We ran PBEsol on Co₄NiSi₁₀ [I4/m] (-1.5% (001) biaxial strain) and found that its mean atomic volume is 12.4 Å³/atom.

When SnGeSi₆ [P-42m] is calculated with PBE, the mean atomic volume is 22.5 Å³/atom.

When ZrGeSi₂O₈ [P2/m] (-2% (100) biaxial strain) is calculated with PET-OMat-S (machine-learned potential), the mean atomic volume is 9.5 Å³/atom.

We ran PBEsol+D3 on InGaSe₂ [R3m] (+2% (0001) biaxial strain) and found that its mean atomic volume is 26.2 Å³/atom.